Relaxed structures from a DFT study of these cases:
- rutile TiO2 with 3 B for Ti and 1 interstitial B in 16 formula units; lowest arrangement found, stress-free
- anatase TiO2 with 3 B for Ti and 1 interstitial B in 16 formula units; lowest arrangement found, stress-free

They can include metastable forms, forms that only their symmetry keeps from distorting, and reference structures, such as a clean host or a free molecule. Many lattices were held, and may come from another functional. Learned potentials proposed many of the starting structures, and made any amorphous part.

A crystal, started in the rutile structure (4 B, 32 O and 13 Ti atoms), loosely relaxed in PBEsol with the lattice free:
49
Lattice="4.6141 4.6632 5.8133 4.5692 4.6667 -5.7811 -4.5912 4.6437 -5.8161" pbc="T T T"
O 1.016 8.403 -10.216
O 1.453 10.714 -8.982
O -1.368 7.884 -8.686
Ti 2.338 6.978 -7.466
O 0.953 8.415 -7.258
Ti -2.302 6.903 -7.191
O 3.456 10.334 -7.064
O 1.349 6.091 -5.755
O 3.258 7.83 -5.804
Ti 0.159 9.297 -5.849
Ti 0.032 4.792 -5.677
O -1.171 5.658 -4.54
B -2.491 5.977 -4.456
Ti 2.37 6.998 -4.397
O 3.672 5.504 -4.345
O 0.954 8.389 -4.349
O 3.638 10.206 -4.348
Ti 2.306 11.544 -4.326
O 0.961 3.934 -4.144
O -1.622 3.14 -3.193
B 1.067 4.561 -2.901
Ti 4.494 4.64 -2.886
O 1.455 5.898 -2.852
O 3.181 7.828 -2.885
Ti 4.658 9.32 -2.922
O 5.853 10.627 -2.61
O 0.828 3.83 -1.742
Ti 6.766 7.045 -1.604
O 3.878 5.683 -1.512
Ti 2.336 7.013 -1.359
O 0.946 8.321 -1.426
O 3.615 10.258 -1.393
O 5.334 8.355 -1.345
O 2.987 3.629 -0.15
Ti -0.148 4.698 -0.236
O 1.603 5.699 -0.124
Ti 9.042 9.222 -0.036
O 5.85 6.165 0.131
O 7.723 7.951 0.053
O 1.38 1.467 0.162
O 3.099 7.891 0.208
B 2.281 4.636 0.689
O 1.158 4.039 1.41
O 3.44 5.234 1.417
B 2.4 8.005 1.411
Ti 4.535 4.605 2.856
O 5.967 6.105 2.954
O 3.263 3.324 3.147
O 3.789 5.614 4.365

A crystal, started in the rutile structure (4 B, 32 O and 13 Ti atoms), loosely relaxed in PBEsol with the lattice free:
49
Lattice="4.6711 4.6535 5.7888 4.6679 4.6092 -5.7517 -4.731 4.6691 -5.7546" pbc="T T T"
O 1.614 10.741 -8.88
Ti 2.261 11.572 -7.408
Ti 2.276 7.003 -7.27
Ti -2.215 7.026 -7.022
O 1.082 8.351 -7.024
Ti 0.003 9.315 -5.966
Ti 4.673 4.788 -5.657
O 1.442 6.045 -5.722
O 3.387 7.758 -5.692
O 3.372 12.468 -5.563
O -3.113 5.959 -5.487
B 4.308 11.835 -4.703
O 5.283 8.522 -4.512
O 5.401 12.611 -4.435
O 0.835 3.812 -4.304
O -1.055 5.52 -4.303
B -2.376 5.885 -4.284
Ti 2.154 7.076 -4.271
O 0.887 8.418 -4.306
O 3.698 5.421 -4.114
O 3.808 10.714 -4.11
Ti 4.66 9.275 -2.981
O -1.402 3.257 -2.874
B 3.492 4.835 -2.859
O 1.41 6.067 -2.856
O 3.207 8.009 -2.937
O 3.002 3.534 -2.793
Ti -0.083 9.281 -2.839
O 6.221 10.615 -2.848
Ti -0.061 4.685 -2.626
O 3.795 5.527 -1.696
O -1.016 5.689 -1.563
O 5.523 8.427 -1.484
Ti 2.249 7.153 -1.369
O 0.921 8.473 -1.355
O 3.76 10.317 -1.397
O 0.73 3.604 -1.16
O 3.361 3.384 -0.131
O 1.66 6.073 -0.055
O 6.076 6.169 -0.047
O 3.302 7.939 0.006
Ti 4.725 9.341 -0.036
B 0.037 3.577 0.052
O 3.92 5.604 1.43
Ti 2.506 6.814 1.392
Ti 6.629 6.998 1.52
O 6.127 6.117 2.99
O 3.303 3.478 3.125
O 3.89 5.631 4.486

A crystal, started in the rutile structure (4 B, 32 O and 13 Ti atoms), loosely relaxed in PBEsol with the lattice free:
49
Lattice="4.5234 4.6355 5.8506 4.5331 4.6553 -5.8735 -4.5508 4.6825 -5.866" pbc="T T T"
O 1.094 8.481 -10.289
O 1.561 10.723 -8.857
O -1.337 7.932 -8.82
Ti 2.192 6.861 -7.353
O 0.928 8.418 -7.337
O 3.466 10.375 -7.136
O 1.381 6.058 -5.868
O 3.189 7.825 -5.885
Ti 0.129 9.317 -5.943
Ti -0.123 4.844 -5.791
O -1.075 5.795 -4.512
O 0.915 8.394 -4.477
O 3.584 10.211 -4.457
O 3.692 5.524 -4.397
O 0.75 3.731 -4.262
Ti 2.357 7.002 -4.344
Ti 2.343 11.627 -4.316
B -1.777 6.483 -3.575
O -1.386 3.332 -3.22
B 0.025 3.561 -3.114
Ti 4.603 9.354 -3.06
Ti 4.56 4.708 -2.955
O -1.331 7.656 -2.956
Ti -0.036 9.215 -3.018
O 1.449 6.185 -2.934
O 3.215 7.917 -2.947
O 5.743 10.758 -2.785
O 0.572 3.578 -1.849
O 3.819 5.676 -1.574
Ti 2.211 6.914 -1.515
O 0.84 8.341 -1.47
Ti 2.212 2.296 -1.39
O 5.308 8.448 -1.421
O 3.528 10.283 -1.42
Ti 6.631 7.141 -1.316
Ti -0.192 4.667 -0.275
O 1.179 1.468 -0.18
O 2.901 3.621 -0.199
O 1.565 5.644 -0.187
Ti 0.036 0.081 -0.089
O 7.603 7.951 0.047
O 5.795 6.139 0.054
O 3.044 7.987 0.18
B 2.232 4.634 0.678
O 1.13 4.038 1.426
O 3.384 5.199 1.411
B 2.416 8.131 1.394
O 5.834 5.996 2.85
O 3.564 5.447 4.27

A crystal, started in the rutile structure (Ti13B4O32), loosely relaxed in PBEsol with the lattice free:
{"group": "C2", "cell": {"a": 13.042, "b": 11.518, "c": 9.185, "beta": 134.69}, "sites": [["B", "4c", 0.1785, 0.2543, 0.6412], ["B", "4c", 0.2466, 0.3782, 0.3728], ["O", "4c", 0.0742, 0.6225, 0.9565], ["O", "4c", 0.0842, 0.8803, 0.9769], ["O", "4c", 0.0872, 0.6264, 0.4786], ["O", "4c", 0.0968, 0.3782, 0.9894], ["O", "4c", 0.0979, 0.1387, 0.9914], ["O", "4c", 0.1042, 0.1458, 0.5106], ["O", "4c", 0.1079, 0.8824, 0.5142], ["O", "4c", 0.112, 0.3613, 0.53], ["O", "4c", 0.1431, 0.0306, 0.2851], ["O", "4c", 0.1495, 0.0075, 0.801], ["O", "4c", 0.1534, 0.7551, 0.7989], ["O", "4c", 0.1556, 0.4991, 0.8038], ["O", "4c", 0.1706, 0.484, 0.3082], ["O", "4c", 0.1745, 0.2722, 0.3108], ["O", "4c", 0.1791, 0.7402, 0.2867], ["O", "4c", 0.1862, 0.2506, 0.812], ["Ti", "2a", 0, 0.0017, 0], ["Ti", "2a", 0, 0.2534, 0], ["Ti", "2a", 0, 0.5044, 0], ["Ti", "2a", 0, 0.7534, 0], ["Ti", "2b", 0, 0.03, 0.5], ["Ti", "2b", 0, 0.4676, 0.5], ["Ti", "2b", 0, 0.7441, 0.5], ["Ti", "4c", 0.2413, 0.6204, 0.502], ["Ti", "4c", 0.2454, 0.627, 0.9884], ["Ti", "4c", 0.2465, 0.8792, 0.9937]]}

A crystal, started in the rutile structure (4 B, 32 O and 13 Ti atoms), relaxed in PBEsol with the lattice free:
49
Lattice="4.6781 4.5959 5.7244 4.6552 4.6174 -5.7233 -4.6994 4.6385 -5.7412" pbc="T T T"
O 0.946 8.417 -9.934
O 1.657 10.515 -8.365
Ti 2.516 6.852 -7.148
B 2.336 10.455 -7.142
O 0.761 8.213 -6.963
O 1.678 10.67 -5.972
O -1.256 7.721 -5.772
B 0.086 8.067 -5.755
O 1.451 5.983 -5.745
O 3.28 7.854 -5.677
Ti 4.731 9.205 -5.537
O 0.707 8.219 -4.518
O 0.827 3.688 -4.384
O -0.866 5.576 -4.303
Ti 2.44 6.801 -4.319
O 3.842 5.636 -4.222
Ti -2.262 6.784 -4.217
O 5.664 8.41 -4.141
O 3.631 10.087 -4.116
Ti 0.052 4.653 -2.934
O 1.383 6.018 -2.896
O 3.002 8.101 -2.934
B 6.328 8.949 -2.901
B 3.367 9.437 -2.901
O 6.344 10.426 -2.899
O 1.437 10.655 -2.911
O 3.202 3.313 -2.806
O -1.487 3.351 -2.791
Ti 4.584 4.609 -2.682
O 5.64 8.525 -1.678
O 3.58 10.061 -1.662
O 3.678 5.742 -1.622
Ti 2.243 2.378 -1.496
O 0.842 8.343 -1.501
O 0.889 3.769 -1.358
O -0.967 5.526 -1.401
Ti 2.274 6.905 -1.396
Ti 4.762 9.141 -0.293
O 3.234 7.905 -0.081
Ti 0.108 9.133 -0.01
O 1.469 1.519 0.097
O 1.381 6.065 0.052
O 8.052 7.975 0.22
Ti 6.972 6.986 1.202
Ti 2.444 7.007 1.436
O 3.878 5.821 1.491
Ti 4.665 4.708 2.633
O 2.988 3.655 2.715
O 3.883 5.601 4.314

A crystal, started in the rutile structure (4 B, 32 O and 13 Ti atoms), relaxed in r2SCAN+rVV10 with the lattice free:
49
Lattice="4.6662 4.5795 5.7309 4.6461 4.602 -5.7328 -4.6924 4.628 -5.7485" pbc="T T T"
O 0.936 8.38 -9.951
O 1.648 10.477 -8.371
Ti 2.503 6.831 -7.16
B 2.326 10.429 -7.149
O 0.753 8.18 -6.968
O 1.666 10.626 -5.982
O 1.459 5.952 -5.754
O -1.264 7.724 -5.776
B 0.078 8.059 -5.762
O 3.269 7.838 -5.689
Ti 4.719 9.176 -5.539
O 0.706 8.194 -4.531
O 0.822 3.676 -4.39
O -0.861 5.569 -4.311
Ti 2.433 6.785 -4.326
O 3.843 5.629 -4.224
Ti -2.262 6.764 -4.221
O 5.651 8.369 -4.144
O 3.63 10.06 -4.116
Ti 0.042 4.639 -2.932
O 1.386 5.999 -2.901
O 3.009 8.078 -2.936
B 6.311 8.907 -2.897
B 3.384 9.407 -2.906
O 6.321 10.383 -2.899
O 1.419 10.634 -2.92
O -1.487 3.342 -2.8
O 3.19 3.308 -2.821
Ti 4.573 4.603 -2.681
O 5.625 8.472 -1.682
O 3.581 10.037 -1.676
O 3.677 5.72 -1.602
Ti 2.241 2.375 -1.499
O 0.839 8.315 -1.506
O 0.885 3.758 -1.361
O -0.968 5.524 -1.404
Ti 2.269 6.888 -1.403
Ti 4.752 9.103 -0.297
O 3.216 7.892 -0.077
O 1.373 6.044 0.047
Ti 0.1 9.105 -0.015
O 1.475 1.501 0.089
O 8.018 7.953 0.195
Ti 6.954 6.964 1.197
Ti 2.424 6.981 1.434
O 3.86 5.791 1.471
Ti 4.65 4.701 2.629
O 2.981 3.633 2.73
O 3.876 5.591 4.315

A crystal, started in the rutile structure (4 B, 32 O and 13 Ti atoms), relaxed in LDA with the lattice free:
49
Lattice="4.6323 4.5476 5.6825 4.6136 4.5683 -5.6843 -4.6499 4.5857 -5.6988" pbc="T T T"
O 0.945 8.322 -9.867
O 1.644 10.395 -8.308
Ti 2.473 6.789 -7.102
B 2.312 10.342 -7.088
O 0.769 8.114 -6.916
O 1.655 10.54 -5.925
O 1.44 5.912 -5.702
O -1.242 7.65 -5.73
B 0.095 7.983 -5.713
O 3.252 7.778 -5.642
Ti 4.685 9.113 -5.5
O 0.716 8.122 -4.484
O 0.815 3.637 -4.344
O -0.85 5.519 -4.285
Ti 2.412 6.739 -4.289
O 3.814 5.578 -4.196
Ti -2.244 6.714 -4.188
O 5.612 8.307 -4.111
O 3.61 9.985 -4.086
Ti 0.044 4.6 -2.908
O 1.377 5.95 -2.878
O 2.981 8.017 -2.909
B 6.265 8.844 -2.876
B 3.342 9.346 -2.875
O 6.283 10.311 -2.878
O 1.441 10.522 -2.889
O -1.477 3.325 -2.769
O 3.176 3.279 -2.799
Ti 4.555 4.56 -2.684
O 5.587 8.421 -1.665
O 3.658 5.68 -1.605
O 3.561 9.964 -1.644
Ti 2.228 2.36 -1.481
O 0.838 8.246 -1.5
O 0.882 3.728 -1.353
O -0.954 5.475 -1.386
Ti 2.264 6.826 -1.393
Ti 4.716 9.038 -0.281
O 3.202 7.829 -0.081
Ti 0.103 9.042 -0.017
O 1.449 1.499 0.086
O 1.371 5.994 0.052
O 7.968 7.893 0.207
Ti 6.9 6.908 1.198
Ti 2.423 6.924 1.42
O 3.847 5.762 1.481
Ti 4.629 4.649 2.632
O 2.964 3.61 2.697
O 3.843 5.543 4.278
